r2SCAN+rVV10 predicts that orthorhombic Cd₄SSe₂Te (Pmm2, orthorhombic) (remark: doubtful: it includes the strain energy of another functional's geometry) has an E_f of -0.67 eV/atom. HSE06 hybrid DFT predicts that ReWSe2Te2 (P3m1) has a net magnetic moment μ of 0.17 μ_B/atom. TM gives cubic CsRbV₂N₄ (F4̄3m, cubic) an E_f of -0.80 eV/atom. r2SCAN meta-GGA predicts that monoclinic Cd₃PBrI₂ (Pm, monoclinic) has a unit-cell edge length a of 7.223 Å, a b lattice parameter of 4.436 Å, a c-axis length of 7.762 Å, a crystal density of 4.688 g/cc, an avg. NN distance rNN of 2.638 Å and a cell angle beta (conventional cell) of 91.29 degrees. HSE06 hybrid DFT predicts that triclinic BaSbO₃ (P1̄, triclinic) (remark: doubtful) has a mh* (harmonic average over directions) of 0.602 mₑ. r2SCAN meta-GGA gives rhombohedral KAg₂YCl₆ (R3̄, rhombohedral) (remark: without LO-TO splitting) a top zone-centre optical mode of 254 1/cm. PET-OMAD-S (machine-learned potential) gives HfSnO4 (I41/amd) a mean atomic volume of 12.9 Å^3/atom. rVV10 gives Hg3As2Br2 (P-1) a mean atomic volume of 31.0 Å^3/atom. DFT (PBEsol) predicts that triclinic Ga₂AsPSe₆Te₂ (P1, triclinic) has a mh* (harmonic average over directions) of 0.258 mₑ, a VRH shear modulus G of 11.01 GPa, an isotropic Young's modulus in the Voigt–Reuss–Hill (VRH) scheme of 28.49 GPa, a maximum zone-centre phonon frequency ω_max of the modelled cell of 393.9 1/cm, a ν_VRH of 0.294 and a polycrystalline P-wave velocity of 2.748 km s⁻¹. DFT-LDA predicts that rhombohedral Pb₂SnBr₆ (R3̄m, rhombohedral) (under an applied pressure of 2 GPa) has a mean atomic volume of 29.8 Å^3/atom. DFT (PBEsol) gives rhombohedral Li₂TaBiO₆ (R3, rhombohedral) an effective mass of electrons of 0.75 mₑ. N12 gives Al5N2PAs2 (R3m) a mean atomic volume of 16.3 Å^3/atom. HISS+SOC predicts that cubic elemental tantalum (Ta) (Im3̄m, cubic) has a N(E) within ~0.2 eV of EF of 1.018 states/eV per atom and a mean Fermi speed of 6.969 10⁵ m/s. PBEsol+DMFT predicts that Ti2GaGe3 (Amm2) has a largest paramagnetic-state d-shell local moment at long times of 0.082 μB, a max. instantaneous d moment of 1.639 μB and a mass enhancement m*/m of 1.127. MS1 predicts that Si7C (P-4m2) (+1% biaxial strain in the (001) plane) has a mean atomic volume of 17.7 Å^3/atom. MS-PBEl predicts that PtAl (C2/m) has a N(E) within ~0.2 eV of EF of 0.184 states/eV per atom, a mean Fermi speed of 7.863 10⁵ m/s and an E − E(P213) of 70.74 meV per atom.